Computed values

| Formula | Symmetry | Case | Theory | Remark | Formation energy [eV] |
|---|---|---|---|---|---|
| Sc3N2 | P-3m1, #164 | neutral hydrogen at an interstitial site (H_i), 35-atom host supercell, Sc-rich regime | r²SCAN | - | -0.7 |
| ScAlCl6 | R3, #146 | neutral antisite aluminum on the scandium sublattice (AlSc), 32-atom host supercell, chemical potentials taken from the elemental phases | MACE-MPA-0+D3(BJ) (machine-learned potential) | - | 2.5 |
| Ga4Al3As7 | C2, #5 | neutral aluminum monovacancy (VAl) (site 2 of 2), 56-atom host supercell, chemical potentials taken from the elemental phases | r²SCAN | doubtful | 4.4 |
| ordered CdS0.5Se0.5 | I4_1/amd, #141 | neutral selenium monovacancy (VSe), 32-atom host supercell, chemical potentials taken from the elemental phases | HSE06 | doubtful: it includes the strain energy of another functional's geometry | 2.4 |
| SrCaMgPAs | Cmc2_1, #36 | neutral calcium monovacancy (VCa), 60-atom host supercell, chemical potentials taken from the elemental phases | r²SCAN | - | 4.6 |
| Zr3PdCu2Al3 | P31m, #157 | neutral antisite zirconium on the aluminum sublattice (ZrAl), 27-atom host supercell, chemical potentials taken from the elemental phases | optB88-vdW | doubtful: it includes the strain energy of another functional's geometry | 2.1 |
| Rb2Mn3Se4 | Ibam | neutral Se vacancy, 36-atom cell, from the pure elements | r²SCAN | not the ground state | 3.7 |
| Ca8Bi5S | I-4 | neutral Bi vacancy (site 1 of 2), 28-atom cell, from the pure elements | PBEsol | - | 1.5 |
| In2NP | P3m1, #156 | neutral phosphorus monovacancy (VP) (site 1 of 2), 32-atom host supercell, chemical potentials taken from the elemental phases | r²SCAN | - | 1.3 |
| Nb6CP2 | C2/m, #12 | neutral niobium monovacancy (VNb) (14-fold site), 27-atom host supercell, chemical potentials taken from the elemental phases | r²SCAN-L | doubtful: it includes the strain energy of another functional's geometry | 3.1 |
| Sc7Hf2 | P-31m, #162 | neutral hydrogen at an interstitial site (H_i), 27-atom host supercell, Sc-rich regime | rev-vdW-DF2 | doubtful: it includes the strain energy of another functional's geometry | -0.8 |
| Au2Ag2SnBi | I4mm, #107 | neutral bismuth monovacancy (VBi), 30-atom host supercell, chemical potentials taken from the elemental phases | r²SCAN+SOC | doubtful: it includes the strain energy of another functional's geometry | 0.8 |
| Y2VIr3 | R-3m, #166 | neutral antisite yttrium on the vanadium sublattice (Y_V), 24-atom host supercell, chemical potentials taken from the elemental phases | PBEsol | - | 1.0 |
| Sn2PtS6 | - | neutral antisite tin on the sulfur sublattice (SnS) (next to 3 Sn) in a sheet, 27-atom host supercell, chemical potentials taken from the elemental phases | r²SCAN+rVV10 | doubtful: it includes the strain energy of another functional's geometry | 3.1 |
| Sc6PtBi2 | P31m | neutral Bi vacancy, 27-atom cell, from the pure elements | MACE-MPA-0 (machine-learned potential) | - | 3.0 |
| Rb2KAg3Sb2 | R-3m | neutral K-on-Ag antisite, 32-atom cell, from the pure elements | HSE06 | doubtful: it includes the strain energy of another functional's geometry | 0.7 |
| TiPd5Si | P4/mmm, #123 | neutral antisite palladium on the titanium sublattice (PdTi), 28-atom host supercell, chemical potentials taken from the elemental phases | PBEsol | - | 2.3 |
| Ca2AgIn8 | P4/mmm, #123 | neutral indium interstitial (In_i), 44-atom host supercell, chemical potentials taken from the elemental phases | r²SCAN | doubtful | 0.0 |
| haydeeite (MgH6Cu3O6Cl2) | - | neutral oxygen monovacancy (VO), 36-atom host supercell, chemical potentials taken from the elemental phases | N12 | doubtful: it includes the strain energy of another functional's geometry | 3.0 |
| Sr3P2 | P-3m1, #164 | neutral hydrogen at an interstitial site (H_i), 30-atom host supercell, P-rich regime | r²SCAN | doubtful: it relaxed to a cell whose proportions differ from the given one's by over 8% | 1.0 |
| Hf2ZrTiSe8 | P1, #1 | neutral selenium monovacancy (VSe) (site 8 of 8), 24-atom host supercell, chemical potentials taken from the elemental phases | PET-OMAD-S+D3(BJ) (machine-learned potential) | - | 3.4 |
| huntite-type LaFe3B4O12 | - | neutral boron monovacancy (VB) (site 2 of 2), 40-atom host supercell, chemical potentials taken from the elemental phases | LDA | not the ground state; doubtful: it includes the strain energy of another functional's geometry | 6.9 |
| ordered Sn0.125Ge0.125Si0.75 | Amm2, #38 | neutral antisite germanium on the silicon sublattice (GeSi) (next to 2 Ge and 2 Si), 64-atom host supercell, chemical potentials taken from the elemental phases | mBEEF | doubtful: it includes the strain energy of another functional's geometry | -0.1 |
| AlSbSe4 | C2/m, #12 | neutral aluminum interstitial (Al_i), 36-atom host supercell, chemical potentials taken from the elemental phases | optB88-vdW | doubtful: it includes the strain energy of another functional's geometry | -2.7 |